Calculated properties

[r²SCAN] amorphous InGaZnO4, O atom (bonded to 1 In and 2 Ga; 3.49 Å from the defect) at interstitial H (charge -1; as a hydroxyl; nearest metals In at 2.6 Å, Zn at 2.6 Å, Ga at 2.7 Å, In at 2.7 Å and In at 2.7 Å) (remark: not checked against measurements; a learned potential made the glass; metals trap two of the electrons, and in HSE06 such forms are almost never as stable as charge +1; without the cell's charged background, about 0.2 eV higher per unit of positive charge; with the core hole its sign may differ): initial-state ΔBE(O 1s) vs. the O mean in the defect-free film = -0.50 eV, initial-state O 1s core-level binding energy shift relative to the same atom in the defect-free structure = -0.02 eV